DFT results

Formula & Symmetry & Case & Method & Remark & ²⁷Al Fermi contact coupling A$_{iso}$ [MHz] & b(²⁷Al) = (A$_{∥}$ − A$_{iso}$)/2 [MHz] \\
\hline
theta-aluminum oxide & - & vacancy on the O sublattice (VO), charge -1, spin 1/2, on the O site with 3 Al at a mean 1.79 Å, about Cs symmetry, nucleus: Al with 3 O at 1.81 to 1.88 Å and 1 Al at 2.46 Å, 3.04 Å from the atom with the most spin, mean of 2 alike & PBEsol on HSE06 geometries & the isotropic part lacks core polarization & 153 & 18.8 \\
wurtzite aluminum nitride & P6$_{3}$mc, #186 & N antisite on the Al site (NAl), charge -2, spin 1, about Cs symmetry, nucleus: Al with 4 N at 1.81 to 1.96 Å, 2.41 Å from the atom with the most spin & r2SCAN on HSE06 geometries & the isotropic part lacks core polarization & -3.29 & 1.58 \\
wurtzite zinc(II) oxide & - & pair made of a vacancy on the Zn sublattice and substitutional Al on the Zn site (VZn–AlZn), charge +1, spin 1, about Cs symmetry, nucleus: Al with 4 O at 1.73 to 1.81 Å, part of the defect, 4.8 Å from the atom with the most spin & r2SCAN on HSE06 geometries & the isotropic part lacks core polarization & -0.39 & 0.10 \\
alpha-quartz SiO2 & P3221 & Al on Si's site next to interstitial F, charge +1, spin 1/2, about C1 symmetry, nucleus: Al with 4 O at 1.66 to 1.86 Å, part of the defect, 1.74 Å from the atom with the most spin & HSE06 hybrid DFT & a lower, rearranged state exists; HSE06, which gave the structure, may spread the hole too far; the isotropic part lacks core polarization & -37.4 & 1.07 \\
orthorhombic disilicon dinitride oxide (Si$_{2}$N$_{2}$O) & Cmc2$_{1}$, #36 & pair made of a vacancy on the O sublattice and substitutional Al on the Si site (VO–AlSi), charge 0, spin 1/2, about C1 symmetry, nucleus: Al with 3 N at 1.79 to 1.80 Å, part of the defect, 3.14 Å from the atom with the most spin & PBEsol on HSE06 geometries & this charge is never the stable one; the isotropic part lacks core polarization & 84.3 & 11.8 \\
zircon-type hafnium orthosilicate & - & substitutional Al on the Si site (AlSi), charge 0, spin 1/2, about Cs symmetry, nucleus: Al with 4 O at 1.70 to 1.82 Å, part of the defect, 1.82 Å from the atom with the most spin & HSE06 hybrid DFT & a lower, rearranged state exists; the isotropic part lacks core polarization & -21.6 & 1.45 \\